First-principles data

According to DFT-r2SCAN, AlAuLa in #62 has an average volume per atom of 23.1 Å3/atom.
According to the RPA on formation and cohesion (on PBEsol's orbitals), PdSr in #63 has a random-phase-approximation (RPA) formation energy of -0.59 eV atom⁻¹ and a RPA cohesive energy of 3.11 eV atom⁻¹.
According to DFT-r2SCAN, CuSeS in P213 has a formation energy of -0.14 eV atom⁻¹.
At the r2SCAN+U level, AsMn2O5 in #15 shows a theoretical minimum direct band gap of 1.08 eV.
At the DFT-r2SCAN level, CuGaRh2 in #225 shows an energy required to release solid Ga of 1.62 eV atom⁻¹.
According to DFT-r2SCAN, Cs2RuAsH6 in Imm2 has a density of 4.18 g/cm3 and a cohesive energy Ec of 2.68 eV atom⁻¹.
At the PBE+U level, Cl3CrNa in #9 shows an average volume per atom of 24.1 Å3/atom.
According to r2SCAN+rVV10, As4Cs4Ra2Sn in #9 has a magnetic moment of 0.00 Bohr magnetons per atom.
According to DFT-PBE, S2Ti in #60 has a density of 3.21 g/cm3, an energy above the lowest-energy combination of other phases of 105 meV per atom and a cohesive energy Ec of 5.00 eV atom⁻¹. As measured, S2Ti (CdI2 type, P-3m1) has a cohesive energy of 326.2 kcal/mol. As measured, S2Ti (P-3m1) has a density of 3.22 g/cm³ (approximate).
According to DFT-r2SCAN, MgSc4Si4Zr in #83 has a maximum atomic magnetic moment μ_max of 0.25 Bohr magnetons, a μ_0M_s of 0.07 T, a modulus of the electron spin polarization P(EF) of 0.0 % and an energy of the lowest non-ferromagnetic order relative to the ferromagnetic state of 15 meV per magnetic atom.
At the PBE force theorem, mean field level, Mn2FePd6Cu in I-4m2 (transition: Néel) shows a T_N (MFA, magnetic force theorem) of 888 K.
According to DFT-r2SCAN, Ag11MnO2 in #10 has a maximum atomic magnetic moment μ_max of 3.30 Bohr magnetons and a modulus of the electron spin polarization P(EF) of 5 %.
At the DFT-PBE level, Pa2Th2U in #12 shows a density of 14.31 g/cm3, an energy above the lowest-energy combination of other phases of 191 meV per atom, a cohesive energy Ec of 6.36 eV atom⁻¹ and a total density of states (TDOS) at EF of 2.34 per eV per atom.
At the DFT-r2SCAN level, Ge3V5 in #140 shows a density of 7.09 g/cm3, a cohesive energy Ec of 4.80 eV atom⁻¹ and a total density of states (TDOS) at EF of 0.34 per eV per atom.
According to r2SCAN+rVV10, ScPdP in F-43m has a density of 5.74 g/cm3, an energy above the lowest-energy combination of other phases of 221 meV per atom and a cohesive energy Ec of 5.20 eV atom⁻¹.
At the r2SCAN+D3 level, La3SbO4Cl4 in P4mm shows a magnetic moment of 0.00 Bohr magnetons per atom.
According to DFT-r2SCAN, Mg2Mn3NiO8 in #12 has a theoretical band-gap energy of 0.51 eV.
At the r2SCAN+U level, Al2MnNiO6 in #146 (substrate: sapphire(0001)) shows an in-plane strain ε at the optimal simple epitaxial match with sapphire(0001) of 1.7 %, a film strain on (0001) sapphire for the best lattice match with symmetry preserved of 1.7 %, an in-plane strain ε at the optimal simple symmetry-retaining epitaxial match with sapphire(0001) of 1.7 % and a minimal coincident interface area (MCIA) with sapphire(0001) within 2% strain of 20 Å².
At the DFT-PBE level, C2LaReSr in #62 shows a magnetic moment of 0.00 Bohr magnetons per atom.
According to DFT-r2SCAN, BaNaSb in #62 has a theoretical minimum direct band gap of 1.25 eV.
According to DFT-PBE, LaSn in #225 has a magnetic moment of 0.00 Bohr magnetons per atom.
At the r2SCAN+rVV10 level, NbTeZr in #129 shows a formation energy of -0.59 eV atom⁻¹.
At the r2SCANh level, F2HgO4Zr2 in #12 shows a theoretical band-gap energy of 4.93 eV.
According to DFT-PBE, Al3O6V in #7 has a magnetic moment of 0.20 Bohr magnetons per atom.
According to r2SCAN+U, AlHNiO3 in #36 has a magnetic moment of 0.00 Bohr magnetons per atom.
According to DFT-r2SCAN, C5Ca2Ni3Sr2 in #12 has a formation energy of -0.24 eV atom⁻¹.
According to DFT-r2SCAN, ordered TbSe0.5S1.5 in #9 has a formation energy of -1.95 eV atom⁻¹.
According to r2SCAN+U, Co3Al3Cr2O12 in R3 has a formation energy of -2.29 eV atom⁻¹.
According to r2SCAN+rVV10, AlCrF7Tl in #2 has a bulk modulus K of 51 GPa.
At the r2SCANh level, K2InH2(BH4) in P-1 shows an average volume per atom of 16.8 Å3/atom.
At the DFT-r2SCAN level, NaO6Pt3 in #65 shows a density of 10.12 g/cm3, an energy above the lowest-energy combination of other phases of -21 meV per atom, a cohesive energy Ec of 4.38 eV atom⁻¹ and a total density of states (TDOS) at EF of 0.16 per eV per atom.
According to r2SCAN+U, F6MnPdRb2 in #123 has an average volume per atom of 15.5 Å3/atom.